Computed values

| Compound | Space group | Functional | Bulk modulus [GPa] |
|---|---|---|---|
| TiPt₂Cu | I4/mmm, No. 139 | r2SCAN | 227 |
| PbMgCdO₄ | P4₁22, No. 91 | r2SCAN+rVV10 | 130 |
| CaZn₂F₆ | Pbcn, No. 60 | r2SCAN | 88 |
| 2H-BaCoO3 | P63/mmc | r2SCAN+rVV10 | 108 |